* ZnSc2CSn [P4/mmm]: r2SCAN density of states within about 0.2 eV of the Fermi level 0.153 states/eV per atom
* Sc4CoPt2Pd [R-3m, no. 166]: WC density of states within about 0.2 eV of the Fermi level 0.617 states/eV per atom
* Hf4AuCdC2 [P-6m2, no. 187], on the lattice of Hf4AuZnC2: r2SCAN density of states within about 0.2 eV of the Fermi level 0.447 states/eV per atom
* Sr2Au3AlGe4 [P-4m2, no. 115], +0.8% uniaxial strain along [001]: LAK density of states within about 0.2 eV of the Fermi level 0.282 states/eV per atom